Simulation summary

With PBE, we obtain for IrPt3Ni4Si8 in Pm a formation energy of -0.57 eV/atom.
With rev-vdW-DF2, we obtain for SnMoS4 in #187 a formation energy of -0.53 eV/atom.
With rSCAN, we obtain for ordered Hf0.5Ti0.5NbSi2 in #160 (remark: doubtful: it includes the strain energy of another functional's geometry) a formation energy of -0.40 eV/atom.
With PBE+U, we obtain for EuPt2Ge in #62 a formation energy of -0.78 eV/atom.
With r2SCAN, we obtain for WTiAl10 in P312 (remark: doubtful: it includes the strain energy of another functional's geometry) a formation energy of -0.19 eV/atom.
Calculations on LuInSi2O7 in #5 with PBEsol (remark: doubtful: it includes the strain energy of another functional's geometry) yield a formation energy of -2.74 eV/atom.
With PBEsol, we obtain for Sn2CSi in #25 (remark: doubtful: it includes the strain energy of another functional's geometry) a formation energy of 0.46 eV/atom.
With SevenNet-l3i5 (machine-learned potential), we obtain for Cs2Zn3N2Se in #191 a formation energy of -0.15 eV/atom.
Calculations on ScIn3O6 in #146 with LAK (remark: doubtful: it includes the strain energy of another functional's geometry) yield a formation energy of -2.44 eV/atom.
With WC, we obtain for ordered In0.75Ga0.25P in #160 a formation energy of -0.22 eV/atom.
Calculations on ZnGeO2 in Cmc21 with PBE yield a formation energy of -1.16 eV/atom.
Calculations on Ta3W2Pt5 in #123 with revTPSS (remark: doubtful: it includes the strain energy of another functional's geometry) yield a formation energy of -0.44 eV/atom.
With PBE, we obtain for Sn3ZnO4 in Pm-3m a formation energy of -0.81 eV/atom.
With PBE, we obtain for Pb2ScTaO6 in #25 a formation energy of -2.36 eV/atom.
Calculations on CuGe3SSe3 in R3m with PBEsol (remark: doubtful: it includes the strain energy of another functional's geometry) yield a formation energy of -0.22 eV/atom.
Calculations on RbTi2CP in #99 with PET-OMAD-S (machine-learned potential) yield a formation energy of -0.42 eV/atom.